Simulation summary

| crystal | symmetry | functional | result |
|---|---|---|---|
| KCd(CO₃)F | P6̄c2 | DFT (r2SCAN) | ab-plane effective electron mass 0.54 m₀; conduction-band effective mass along c 0.62 m₀ |
| K₅H₄Cl | R3̄m | DFT (r2SCAN) | ab-plane effective electron mass 0.56 m₀; conduction-band effective mass along c 1.6 m₀ |
| cesium sodium platinum antimonide CsNaPtSb₂ | Cmcm | r2SCAN+rVV10 | electron m* (∥ a) 0.33 m₀; electron mass parallel to the b-axis 0.98 m₀; conduction-band effective mass along c 1.4 m₀ |
| Rb₈O₃Cl₂ | C2/m | r2SCAN+rVV10 | electron effective mass along a direction 21° from [101] 0.48 m₀; electron effective mass perpendicular to that direction 0.45 m₀ |
| potassium mercury neptunium chloride K₂HgNpCl₆ | R3 | r2SCAN+rVV10 | ab-plane effective electron mass 42 m₀; conduction-band effective mass along c 39 m₀ |
| cesium vanadium selenide Cs₄V₂Se₇ | C2/m | r2SCAN+rVV10 | electron effective mass m_e* at 23° from the (001) normal 0.98 m₀; electron mass parallel to the b-axis 3.1 m₀; electron effective mass along a direction 6° from [101̄] 4.4 m₀ |
| BaEuI₂F₂ | P4mm | r2SCAN+rVV10 | ab-plane effective electron mass 0.46 m₀; conduction-band effective mass along c 0.73 m₀ |
| Cr₂O₂BrF | Pmm2 | r2SCAN+U+rVV10 | electron mass parallel to the b-axis 1.1 m₀; electron m* (∥ a) 2.4 m₀; conduction-band effective mass along c 9.0 m₀ |
| Cs₃RuOF₅ | I4mm | DFT (r2SCAN) | ab-plane effective electron mass 19 m₀; conduction-band effective mass along c 6.0 m₀ |
| rubidium copper vanadium chloride RbCuVCl₆ | C2 | r2SCAN+U+rVV10 | [101]-direction electron mass 7.6 m₀; electron mass parallel to the b-axis 10 m₀; electron effective mass along a direction 5° from [101̄] 26 m₀ |
| monoclinic ytterbium oxyhydroxide | - | DFT (r2SCAN) | electron m* (∥ a) 11 m₀; electron mass parallel to the b-axis 28 m₀ |
| calcium thorium zirconium nitride Ca₃Th₂ZrN₆ | C2/m | DFT (r2SCAN) | conduction-band effective mass along c 0.30 m₀; electron mass parallel to the b-axis 0.32 m₀; effective electron mass along a* 2.0 m₀ |
| C10H10N4O2S2 | P-1 | r2SCAN+rVV10 | electron effective mass along a direction 19° from [111] 4.0 m₀; electron effective mass along a direction 14° from [11̄0] 6.7 m₀; electron effective mass along a direction 14° from [111̄] 16 m₀ |
| calcium silver phosphide CaAgP | P4/nmm | DFT (r2SCAN) | ab-plane effective electron mass 0.68 m₀; conduction-band effective mass along c 0.58 m₀ |
| lithium rhodium niobium oxide Li₄RhNbO₆ | C2 | DFT (r2SCAN) | electron effective mass at 7° from the a axis 3.0 m₀; electron mass parallel to the b-axis 4.8 m₀; electron effective mass m_e* at 7° from the (001) normal 6.5 m₀ |
| K4Ru2OCl10 | I4/mmm | r2SCAN+rVV10 | ab-plane effective electron mass 31 m₀; conduction-band effective mass along c 10 m₀ |
| CaWON₂ | P1 | DFT (r2SCAN) | electron effective mass along a direction 7° from [110] 1.2 m₀; electron effective mass along a direction 12° from [11̄0] 1.9 m₀; electron effective mass m_e* at 10° from the (001) normal 8.9 m₀ |
| SrNi2S4 | P21/m | DFT (r2SCAN) | effective electron mass at 16° to the a* axis 0.57 m₀; electron mass parallel to the b-axis 1.5 m₀; m_e* (16° from [001]) 1.6 m₀ |
| behierite (tantalum borate) | - | DFT (r2SCAN) | ab-plane effective electron mass 4.0 m₀; conduction-band effective mass along c 7.1 m₀ |
| europium(III) tungstate | C2/c | DFT (r2SCAN) | electron effective mass at 11° from the a axis 31 m₀ |
| lutetium uranium oxide LuUO₄ | R3̄m | r2SCAN+U | ab-plane effective electron mass 7.2 m₀; conduction-band effective mass along c 27 m₀ |
| C₁₁H₉ClN₂O₄ | P1̄ | r2SCAN+rVV10 | electron mass parallel to the b-axis 8.3 m₀; electron effective mass along a direction 6° from [101̄] 25 m₀ |
| dipotassium rhodizonate (KC₃O₃) | - | DFT (r2SCAN) | conduction-band effective mass along c 3.8 m₀; electron m* (∥ a) 5.6 m₀; electron mass parallel to the b-axis 5.8 m₀ |
| ErPSe₄ | P1̄ | r2SCAN+rVV10 | electron effective mass along a direction 10° from [110] 0.50 m₀; electron effective mass along a direction 18° from [11̄0] 0.60 m₀; electron effective mass m_e* at 17° from the (001) normal 2.2 m₀ |
| Ag2CuF4 | Cmmm | DFT (r2SCAN) | conduction-band effective mass along c 2.5 m₀; electron m* (∥ a) 7.5 m₀ |
| sodium tin sulfide Na₂Sn₂S₃ | Cm | r2SCAN+rVV10 | electron mass parallel to the b-axis 0.78 m₀; [101̄]-direction electron mass 0.88 m₀; electron effective mass along a direction 16° from [101] 1.1 m₀ |
| rubidium copper chromium sulfide Rb₂Cu₂CrS₄ | P4₂/mcm | DFT (r2SCAN) | ab-plane effective electron mass 1.6 m₀; conduction-band effective mass along c 0.45 m₀ |
| BaTaH7 | P21 | DFT (r2SCAN) | electron mass parallel to the b-axis 0.72 m₀; effective electron mass at 7° to the a* axis 1.1 m₀; m_e* (7° from [001]) 1.8 m₀ |
| C₂H₁₀O₃S | P2₁/c | r2SCAN+rVV10 | electron mass parallel to the b-axis 2.2 m₀; electron effective mass at 4° from the a axis 2.5 m₀; electron effective mass m_e* at 4° from the (001) normal 3.6 m₀ |
| strontium calcium arsenide Sr₂CaAs₂ | P3̄m1 | r2SCAN+rVV10 | ab-plane effective electron mass 0.47 m₀; conduction-band effective mass along c 0.40 m₀ |
| BaCu2GeSe4 | I222 | r2SCAN+rVV10 | conduction-band effective mass along c 0.30 m₀; electron m* (∥ a) 0.37 m₀; electron mass parallel to the b-axis 0.53 m₀ |
| Cs3HSe | Pmmn | r2SCAN+rVV10 | electron mass parallel to the b-axis 0.79 m₀; electron m* (∥ a) 0.97 m₀; conduction-band effective mass along c 1.4 m₀ |